DFT results

We ran transition-state theory on rev-vdW-DF2//r2SCAN+rVV10 (no better than guessing on published processes) on the initial uptake of bis(ethylbenzene)molybdenum after the inhibitor butanal (100 Pa; a full layer wherever it stays) on bare TiN(100) vs. a-Al2O3, σ(OH) = 7.2 nm⁻² (precursor at 10 Pa) (remark: this method missed its lab check on sticking probabilities; first steps on ideal surfaces, not a film's selectivity; one patch of a glass that a learned potential made; the slab has a lower form; this approach missed its lab check on selectivity; uptake on Al2O3 is rough; uptake on TiN(100) is rough) and found that its log10 of the uptake rate on TiN(100) over that on Al2O3 (150 °C) is -44.6.